First-principles data

ZnHgSe₂ [Pmn2₁, #31], neutral Zn vacancy, relative to the pure elements, supercell of 32 atoms by DFT (PBEsol) -> formation energy E_f 2.75 eV
Sn₃SiGe₄ [Amm2, #38], neutral Si-on-Ge antisite defect (site 2 of 3), relative to the pure elements, supercell of 32 atoms by HSE06 hybrid DFT (remark: doubtful: it includes the strain energy of another functional's geometry) -> formation energy E_f 0.11 eV
β-InSe, neutral Se vacancy, 32-atom cell, Se-rich growth conditions by MACE-MPA-0 (machine-learned potential) (remark: doubtful: it includes the strain energy of another functional's geometry) -> formation energy E_f 2.10 eV
Sc₂YLaO₆ [Pmn2₁, #31], neutral Sc-on-Y antisite defect, relative to the pure elements, supercell of 40 atoms by HSE06 hybrid DFT -> formation energy E_f 0.75 eV